Calculated properties

The reaction O-[C3H9Si]* + Hf(MeCp)2Me2 → O-Hf(MeCp)2Me* + [C3H9Si]Me (Hf(MeCp)2Me2 = dimethylbis(methylcyclopentadienyl)hafnium) at a full inhibitor layer of (dimethylamino)trimethylsilane (bound by SiMe3(NMe2) + H* → SiC3H9* + C2H7N; 2.8 per nm²), less one molecule per cell, on amorphous SiO2 with 4.1 OH per nm² (1.45 nm² cell, gas at 10 Pa) was studied in transition-state theory on HSE06-D3(BJ)//r²SCAN+rVV10 (remark: not checked against measurements; a higher saddle may lie on the way; from a constrained structure, not a true saddle; one patch of a glass that a learned potential made; the slab has a lower form; with estimated vibrations), where its log10(k/s⁻¹) from the adsorbed state at 250 °C equals -21.6.